LDA on r²SCAN+rVV10 geometries gives the 5-cation-layer free-standing R3 HfO₂(111) slab (indexed on a 5.1 × 5.1 × 5.1 Å cell, with 4 H2O taken up on each face per 44 Å² cell, faces named by its polarization as cut) (remark: not checked against measurements) a parent bulk phase energy with the monoclinic (P21/c) bulk set to zero of 182.9 meV per cation.